| Crystal | Symmetry | System | Functional | Result |
|---|---|---|---|---|
| lutetium lead fluoride (Lu₂PbF₂) | R3̄m | - | r²SCAN+D3(BJ) | density of states N(E) averaged over approximately EF ± 0.2 eV 0.417 states/eV per atom |
| 1T-TaSe2 | P-3m1 | +1% uniaxial strain along [1-100] | r²SCAN+D3(BJ) | density of states N(E) averaged over approximately EF ± 0.2 eV 0.526 states/eV per atom; average Fermi velocity 5.167 10⁵ m/s; strain energy 0.979 meV/atom; uniaxial normal stress (compression negative) 1.301 GPa |
| Hf₂WAl₃ intermetallic | R3̄m | -1.5% uniaxial strain along [0001] | LDA (VWN) | density of states N(E) averaged over approximately EF ± 0.2 eV 0.668 states/eV per atom |
| Ru₂CuNi intermetallic | Pmm2 | - | MS1 | density of states N(E) averaged over approximately EF ± 0.2 eV 0.874 states/eV per atom; average Fermi velocity 3.526 10⁵ m/s |